| compound | symmetry | case | theory | remark | result |
|---|---|---|---|---|---|
| tetragonal LaNbMnGe2 | I-4m2, no. 119 | - | PBEsol+DMFT | - | largest lasting magnetic moment of any d shell in the paramagnetic regime 2.378 μ_B; highest instantaneous on-site magnetic moment of the d electrons 2.942 μ_B |
| orthorhombic TiIr2 | Cmmm, no. 65 | - | PBEsol+DMFT | - | largest lasting magnetic moment of any d shell in the paramagnetic regime 0.055 μ_B; highest instantaneous on-site magnetic moment of the d electrons 1.564 μ_B; quasiparticle mass renormalisation 1.033 |
| rhombohedral Mg2CrMn3S8 | R-3m, no. 166 | - | PBEsol+DMFT | - | largest lasting magnetic moment of any d shell in the paramagnetic regime 3.046 μ_B; highest instantaneous on-site magnetic moment of the d electrons 3.279 μ_B |
| tetragonal CoPtNi2Al2 (110) | P4mm, no. 99 | d_slab = 4.0 Å | PBEsol+DMFT | - | largest lasting magnetic moment of any d shell in the paramagnetic regime 0.764 μ_B; highest instantaneous on-site magnetic moment of the d electrons 1.555 μ_B; quasiparticle mass renormalisation 1.855 |
| MnCoGa | I4mm | (100) surface, 5.9 Å film | PBEsol+DMFT | - | largest lasting magnetic moment of any d shell in the paramagnetic regime 3.753 μ_B; highest instantaneous on-site magnetic moment of the d electrons 3.856 μ_B |
| rhombohedral AgMnSe2 | R3m, no. 160 | Mg_Mn, on 1 of 7 sublattice sites | PBEsol+DMFT | not the ground state | largest lasting magnetic moment of any d shell in the paramagnetic regime 3.744 μ_B; highest instantaneous on-site magnetic moment of the d electrons 3.896 μ_B |
| trigonal SrFeO6I | P312, no. 149 | I_i^×, supercell of 27 atoms | PBEsol+DMFT | not the ground state | largest lasting magnetic moment of any d shell in the paramagnetic regime 4.723 μ_B; highest instantaneous on-site magnetic moment of the d electrons 4.750 μ_B |
| monoclinic Ca2Pd3Sb2 | C2/m, no. 12 | V_Sb^×, supercell of 28 atoms | PBEsol+DMFT | - | largest lasting magnetic moment of any d shell in the paramagnetic regime 0.015 μ_B; highest instantaneous on-site magnetic moment of the d electrons 0.617 μ_B |